Calculated properties

RPBE//rev-vdW-DF2 predicts that the dissociation of adsorbed SiH₂I₂ into adsorbed SiHI₂ and adsorbed H on the Si-terminated (011) surface of IrSi (b < a < c setting) precovered with 19.1 Ir per nm² (supercell area of 1.57 nm²) (remark: it may split as it lands; the saddle has no imaginary mode on a rigid slab; the surface itself rearranges) has an activation barrier from the adsorbed reactant of 0.26 eV. ωB97M-V//ωB97X-D3(BJ) predicts that the gas-phase ligand exchange Ir(Me-amd)(CO)2 + Si2H6 → IrH(CO)2 + CH3NC(CH3)N(CH3)SiH2SiH3 (Me-amd: N,N'-dimethylacetamidinate) (remark: not checked against measurements) has a transition-state enthalpy at 298 K (relative to the separated reactants, singlet path, step 2 of 2) of 40.9 kJ/mol. rev-vdW-DF2 on r2SCAN+rVV10 geometries gives one NO molecule in OSG network (SiCOH) of composition Si₂₂C₂₂O₃₃H₆₆ with as many CH3 groups as silicon atoms (lowest-energy solute site in one amorphous cell, centred 2.64 Å from the nearest atom of the solute-free host, minimum solute–host separation r(N–H) = 2.49 Å) (remark: not checked against measurements; the glass is a bond-switching model; the search can miss sites where the gas takes an electron or reacts) a solution energy (from the free gas, negative if bound) of -0.23 eV. r2SCAN gives an O atom (bonded to 4 In at 2.10 to 2.38 Å) in amorphous oxide of In and Ga in the atomic ratio 2:1 (no defects, quench #7) (remark: such values missed their lab check; a learned potential made the glass) a quadrupole coupling C_Q of ¹⁷O of -2.96 MHz and a field-gradient asymmetry η of 0.48. rev-vdW-DF2//r2SCAN+rVV10 gives the etch reaction Ni(s) + HCOOH(g) → Ni(HCOO)(g) + 0.5 H2(g) of crystalline Ni (Fm-3m) (remark: only r2SCAN+rVV10 has a lab check's verdict) an overall reaction energy per atom removed of 3.37 eV. r2SCAN gives vacancy-assisted gold migration in VN (No. 187) (on the V sublattice, in a pair with one V vacancy) (remark: this method missed its lab check; a structure wasn't relaxed in its final electronic state) an activation energy of diffusion at a fixed vacancy concentration of 2.16 eV. HSE06 predicts that a bismuth substitutional on sulfur in sphalerite (ZnS) (remark: spin-orbit coupling matters here, and is left out; the host's gap may be too narrow; not checked against measurements) has a transition level above valence band (+2/+1) of 0.53 eV, a transition level below conduction band (+2/+1) of 2.85 eV, a transition level above valence band (+1/0) of 1.16 eV, a transition level below conduction band (+1/0) of 2.22 eV, a transition level above valence band (0/-1) of 1.79 eV and a transition level below conduction band (0/-1) of 1.58 eV. HSE06 gives a germanium substitutional on zinc in ZnSe (spin magnetic moments of 1 and 0 μB in charge states +1 and 0, respectively) a transition level above valence band (+1/0) of 1.30 eV and a transition level below conduction band (+1/0) of 1.12 eV.